At the PET-OMat-S (machine-learned potential) level, CoNi2Cu (C2/m) shows a bulk modulus K of 186 GPa.
At the revTPSS level, AgLuS2 (R-3m) (at the lattice parameters of KLuS2) shows an electron effective mass m* of 0.21 m_0.